Formula & Case & Theory & Remark & Result \\
\hline
vacuum-separated HfO$_2$ (001) slab containing 6 cation planes and constructed from the tetragonal structure (space group P42/nmc) & planes indexed using lattice constants 3.6, 3.6, 5.2 Å, after adsorption of 1 HCl on each face of the 25 Å² cell & r2SCAN+rVV10 & not checked against measurements; the film left that phase as it relaxed, and what it became depends on the search; sensitive to the arrangement of H & average bond length d$_{avg}$ of O coordinated to 4 metal atoms at the surface with higher E$_{vac}$ 2.18 Å; mean net atomic charge from Bader analysis for oxygen bonded to 4 cations at the surface with the higher vacuum energy level -1.34 e; ⟨d(OH–cation)⟩ for OH shared by 2 cations (higher-vacuum-level surface) 2.10 Å; mean QTAIM charge of OH bonded to 2 cations at the surface with the higher vacuum energy level -0.68 e \\
vacuum-separated Hf$_{0.5}$Zr$_{0.5}$O$_2$ (101) slab containing 5 cation planes and constructed from the tetragonal structure (space group P42/nmc) & indexed on a 3.6 × 3.6 × 5.2 Å cell, Hf and Zr in alternate planes, with 1 × (3 O replaced by 2 N) on each face per 45 Å² cell & r2SCAN+rVV10 & not checked against measurements; it may have no barrier to the lower form; only metastable & mean d(M–O_4c) on the lower-E$_{vac}$ face 2.18 Å; mean Bader partial charge of O with cation coordination number 4 at the lower-vacuum-level termination -1.34 e \\
polar o-phase (Pca21) ZrO$_2$ (010) film with 6 layers of metal ions and vacuum on both sides & polar axis [001], H$_2$O-covered surfaces (4 H$_2$O/27 Å² each) & r2SCAN+rVV10 & not checked against measurements; some molecules are loosely bound and turn easily; sensitive to the arrangement of H & average bond length d$_{avg}$ of O coordinated to 4 metal atoms at the surface with higher E$_{vac}$ 2.19 Å; mean net atomic charge from Bader analysis for oxygen bonded to 4 cations at the surface with the higher vacuum energy level -1.35 e; mean bond distance of OH attached to 1 cation on the side with the higher vacuum level 2.02 Å; mean q$_{Bader}$ of OH bound to 1 cation (face with higher E$_{vac}$) -0.66 e; ⟨d(OH–cation)⟩ for OH shared by 2 cations (higher-vacuum-level surface) 2.15 Å; mean QTAIM charge of OH bonded to 2 cations at the surface with the higher vacuum energy level -0.68 e \\